DFT results

polar orthorhombic Hf₀.₅Zr₀.₅O₂ (space group 29) with cation-site Be at 3.12% and compensating O vacancies on 1.56% of the O sublattice, ε = 0% (biaxial), (111) film, Zr₁₆Hf₁₅BeO₆₃ SQS supercell, uniform P reversal, oxygen moving across the cation planes via a Pbcm structure; r2SCAN (remark: not checked against measurements); switching barrier: 157.3 meV per formula unit; energy of the reversed state relative to the start, with the dopants left in place: 0.9 meV per formula unit; spontaneous polarization (half the charge switched along c): 72.5 μC/cm²
α-cristobalite SiO₂(101) surface with 4.9 single silanol groups per nm², band of the Hf-O stretch of O bonded to C and Hf (mixed with the bend of OH bonded to Hf and Si; one mode per cell) at the reacting site after the step O-HfCl3* + MeOH → O-HfCl2(OMe)* + HCl (earlier: HfCl4 binds at O-H and loses Cl as HCl), supercell cross-section 1.6 nm²; PBEsol (remark: such values missed their lab check in r2SCAN+rVV10; the product may have lower forms; less sure, as it couples to atoms that were held); harmonic wavenumber: 491 cm-1
one Se atom on free-standing monolayer h-BN with a four-atom hole (one N and its three neighbours) whose 6 rim atoms are replaced by O, where it lands; rev-vdW-DF2 on r2SCAN+rVV10 geometries; net spin moment: 2 μB
anatase TiO2 with 1 Bi for Ti and 1 interstitial H in 16 formula units, lowest arrangement found, stress-free; HSE06 on r2SCAN+rVV10 geometries (remark: the same calculation in r2SCAN+rVV10 missed its lab check; the rutile cell can't hold a distortion that may lower it; these methods wrongly put other TiO2 phases below rutile); energy relative to the rutile phase: -76.2 meV per formula unit
a-Zn₂SiO₄, reaction Zn-O + HF → Zn-F + H-O of one molecule with one Zn-O bond, one site picked for a low TS, d(Zn–O) = 2.04 Å, CN(attacked Zn) = 5 O, CN(leaving O) = 1 Si + 2 Zn, angles to the bond at O = 104°, 125°; rev-vdW-DF2 on r2SCAN+rVV10 geometries (remark: the same calculation in r2SCAN+rVV10 missed its lab check on reaction energies; a learned potential made the glass; other bonds change too; the search is unsure in glasses with a metal; the molecule falls apart with no barrier); reaction energy (from the free gas and the empty glass, negative if favourable): -0.76 eV
amorphous HfO2 with 6.7 OH per nm², surface Hf atom (bonded to 6 O, and to N of the adsorbate; 3.2 Å below the adsorbate-free surface's top heavy atom) beside intact adsorbed HNEtMe, coverage 0.84 per nm²; r2SCAN+rVV10 (remark: one small patch, and a learned potential made the glass); shortest bond length Hf-O: 2.02 Å; longest bond length Hf-O: 2.27 Å; bond length Hf-N (to the adsorbate): 2.46 Å
interstitial Bi in amorphous Cu₅₀Ta₅₀, largest interstitial voids as initial sites, relaxed, arithmetic mean over sites; r2SCAN (remark: not checked against measurements; a learned potential made the glass); solution energy (against bulk Bi): 1.74 eV
tetragonal germanium dioxide, N_O-Hᵢ complex, charge +1, Cs symmetry, local vibrational mode: the 3rd highest of 3, a bend or wag of H across its bond to O; r2SCAN; isotope shift of the harmonic wavenumber (¹⁸O in place of ¹⁶O at an O 0.99 Å from the defect's H): -4.0 cm-1
cubic yttrium oxide, N_O, charge +4, C1 symmetry, atom: the defect's N, with 2 O and 4 Y as neighbours; r2SCAN; single-atom (Einstein) wavenumber (stiffest axis, with all other atoms held): 868 cm-1; single-atom (Einstein) wavenumber (middle axis, with all other atoms held): 726 cm-1; single-atom (Einstein) wavenumber (softest axis, with all other atoms held): 205 cm-1
rock-salt lead selenide in #225, F_Se; r2SCAN+rVV10 with HSE06 band edges (remark: a further charge may be stable; this method missed its lab check); highest stable charge: 1 e; lowest stable charge: 0.00 e
amorphous phase of In-Ga-Zn-O with 1:3:6 cation stoichiometry, O atom (bonded to 1 Ga and 3 Zn; 2.76 Å from the defect) at an O vacancy holding one H (charge -1; as H on metal; the missing O was bonded to 1 In, 1 Ga and 2 Zn; nearest metals Zn at 1.6 Å, Zn at 1.8 Å, Ga at 2.2 Å, In at 2.3 Å and Zn at 2.6 Å); LAK on r2SCAN geometries (remark: such values missed their lab check; a learned potential made the glass; it may ionize in a larger cell; metals trap two of the electrons, and in HSE06 such forms are almost never as stable as charge +1); quadrupole coupling C_Q of ¹⁷O: -3.08 MHz
a Ga dangling bond (backed by three N) near the interface of Si3N4 on the polar faces of Al0.25Ga0.75N, 0.6 Å into the Al0.25Ga0.75N from interface 1, the metal face, (0001), of Al0.25Ga0.75N against Si3N4, total charge 0, reaction: Ga-H → bare Ga + H on a nearby anion; r2SCAN + transition-state theory with a kT/h prefactor (remark: one path at one site in one model; a route with other bond changes is lower; the products have a lower arrangement; not checked against measurements); log10 of the zero-point-corrected reverse rate per second (at 125 °C): 4.1; log10 of the zero-point-corrected reverse rate per second (at 400 °C): 7.9